Simulation summary

Crystal & Space group & Case & Method & Remark & Result \\
\hline
Mg3Cd2Be2ZnS8 & P2 & - & GGA-PBE & doubtful: it includes the strain energy of another functional's geometry & enthalpy of mixing ΔH$_{mix}$ from the Cmm2 end members Mg$_3$Cd$_2$Zn$_3$S$_8$ and Mg$_3$Cd$_2$Be$_3$S$_8$ -7.285 meV per atom \\
Ge$_3$Si$_3$N$_8$ & P$\bar{6}$ & Al substituting for Si, 1 in every 6 substituted & GGA-PBEsol & - & cell parameter a 7.892 Å; lattice parameter c 3.006 Å; mean dopant–neighbour distance over the 4 closest atoms 1.842 Å; relative change in mean atomic volume 1.760 % \\
Hf3CN2 & P-3m1 & - & LDA & - & calculated band gap 0.00 eV \\
Zr$_2$NbC$_3$ & Immm & - & LAK & - & average DOS within approximately ±0.4 eV of the Fermi level 0.235 states/eV per atom \\
Pt$_2$GeSi & Pmc2$_1$ & (010) facet, t$_{film}$ = 6.1 Å & GGA-PBE & - & work function 4.72 eV \\
MoNi & P4/mmm & (101) facet, t$_{film}$ = 8.6 Å & GGA-PBEsol & - & surface energy γ 2.57 J m⁻² \\
TaNbC$_2$ & R$\bar{3}$m & - & GGA-PBE & - & average DOS within approximately ±0.2 eV of the Fermi level 0.327 states/eV per atom; mean carrier speed at the Fermi energy 7.663 10⁵ m/s \\
MgY$_2$Te$_4$ & P$\bar{6}$m2 & neutral Te monovacancy (4-fold site), 28-site supercell, all Δμ = 0 relative to the elemental phases & GGA-PBEsol & doubtful: it includes the strain energy of another functional's geometry & formation energy E$_f$ 3.70 eV \\